Calculated properties

Q: What does r2SCAN give for monoclinic GaTiO$_{3}$ (C2/m, no. 12)?
A: The heat of formation is -2.59 eV/atom.

Task: estimate the r2SCAN result for trigonal Li$_{2}$Pt$_{6}$Ru$_{3}$IrO$_{12}$ (P312, no. 149).
Answer: heat of formation -0.95 eV/atom